First-principles data

Crystal  Symmetry  Case  Theory  Remark  Result
CrF5Rb2  #123  -  r2SCAN meta-GGA  -  lattice constant a 6.221 Å; lattice constant c 3.874 Å
ordered HgS0.4Te0.6  #119  -  r2SCAN meta-GGA  -  calculated gap between filled and empty levels 0.000 eV
stannite Cu2S4SnZn  -  Nb-for-Sn substitution, 1-in-4 replacement  HSE06 hybrid DFT  -  calculated widest gap near the Fermi level 0.834 eV; calculated gap between filled and empty levels 0.834 eV; net spin moment of the cell 1 μB; largest spin moment on one atom 0.667 μB
Ba2Ga4Pt5  #69  neutral Pt vacancy (site 2 of 3), 33-atom host supercell, chemical potentials taken from the elemental phases  SOGGA  doubtful: it includes the strain energy of another functional's geometry  defect formation energy 1.75 eV
Al4Ga3P7  #146  neutral Al vacancy (site 1 of 2), 28-atom host supercell, chemical potentials taken from the elemental phases  SCAN+rVV10  doubtful: it includes the strain energy of another functional's geometry  defect formation energy 5.32 eV
Ag2BeS2SnTe2  #5  -  DFT (PBEsol)  -  volume 24.6 Å³ per atom
KBaSb  F-43m  (110) surface, 8.6 Å film  HISS  -  electron affinity 2.18 eV
GeO8Zr3  #42  P-for-O substitution (3-fold site), 1-in-16 replacement  DFT-LDA  doubtful  calculated widest gap near the Fermi level 1.102 eV
Au3In2Ni3Pd  #8  -  MACE-MPA-0 (machine-learned potential)  -  volume 15.8 Å³ per atom
RuSi2Sr  #11  -  HSE06 hybrid DFT  -  calculated band gap 0.00 eV
Ge2W  #139  -  r2SCAN+SOC  -  energy of formation 0.15 eV per atom
1T-HfTe2  -  Sb-for-Te substitution, 1-in-18 replacement  SCAN+rVV10  -  density of states within about 0.4 eV of the Fermi level 0.233 states/eV per atom
NV(110) slab  #109  t_film = 4.7 Å  MVS  -  electron affinity 3.06 eV
Ba2O6RhZr  #225  Hf-for-Zr substitution, 1-in-4 replacement  HSE06 hybrid DFT  doubtful  net spin moment of the cell 2 μB; largest spin moment on one atom 0.688 μB
Bi2S2Se  -  neutral Se vacancy in a sheet, supercell of 35 atoms  r2SCAN meta-GGA  -  ionization potential 5.63 eV
InPdU  #189  -  HSE06 hybrid DFT  doubtful: it includes the strain energy of another functional's geometry  energy of formation -0.71 eV per atom
AgI6Na2Y  #146  neutral I vacancy (3-fold site), supercell of 30 atoms  DFT (PBEsol)  -  calculated widest gap near the Fermi level 2.653 eV; calculated gap between filled and empty levels 0.000 eV
AgCl3Na2  #71  -  PET-MAD-S 1.6 (machine-learned potential)  -  shear modulus (Hill average) 14.18 GPa; Young's modulus (Hill average) 37.53 GPa; Poisson's ratio (Hill average) 0.323; longitudinal speed of sound in a polycrystal 4.065 km/s; transverse speed of sound in a polycrystal 2.079 km/s; elastic Debye temperature 247.7 K
Cl8Mn3Na2  #166  -  PBEsol+DMFT  -  largest lasting moment of a d shell in the paramagnet 4.874 μB; largest instantaneous moment of a d shell 4.887 μB
La9In3C2  P-3m1  -  HSEsol  -  density of states within about 0.4 eV of the Fermi level 0.604 states/eV per atom
Ge2HfSc2(100) slab  #127  t_film = 7.1 Å  HSEsol  -  calculated band gap 0.00 eV
Cu6SeTe2Y6  #189  -  PET-OMAD-S (machine-learned potential)  -  shear modulus (Hill average) 25.55 GPa; Young's modulus (Hill average) 68.52 GPa; highest zone-centre vibration of the computed cell 259.1 cm⁻¹; energy of mixing from Y2Cu2Te and Y2Cu2Se in the P-6m2 structure 4.004 meV/atom; Poisson's ratio (Hill average) 0.341; longitudinal speed of sound in a polycrystal 4.096 km/s
Ta2Se  P4/nmm  -  DFT (PBEsol)  -  density of states within about 0.4 eV of the Fermi level 0.603 states/eV per atom
Y6P3TeSe2  P-1  Br substituting for Se, 1 in 6  r2SCAN meta-GGA  -  substitution energy 1.20 eV
CdClO2Sb  #11  -  DFT (PBEsol)  -  volume 17.8 Å³ per atom
NbW3S5Se3  P3m1  neutral S vacancy (site 2 of 5), 36-atom cell  HSE06+D3(BJ)  -  density of states within about 0.4 eV of the Fermi level 0.160 states/eV per atom
ordered Ta0.25Nb0.75Fe2  #160  -  DFT (PBEsol)  -  density of states within about 0.4 eV of the Fermi level 1.327 states/eV per atom; spin polarisation near the Fermi level -5.06 %; largest spin moment on one atom 1.049 μB
Ba3Mg2Al7  R-3m  Cd substituting for Al (6-fold site), 1 in 28  r2SCAN meta-GGA  -  substitution energy 0.01 eV
Pd2Pt5Zn  #55  Ag-for-Pd substitution, 1-in-8 replacement  HSE06 hybrid DFT  -  density of states within about 0.4 eV of the Fermi level 0.716 states/eV per atom
AgInSn  P2/m  neutral In-on-Sn antisite, 24-atom cell, from the pure elements  HSE06 hybrid DFT  doubtful: it includes the strain energy of another functional's geometry  defect formation energy -0.21 eV
Ag7Cu3  #99  -  PET-OMAD-S (machine-learned potential)  -  bulk modulus 124 GPa
Sb2SeTe2  P2/m  sheet, 2 layers  SG4  -  electron affinity 4.47 eV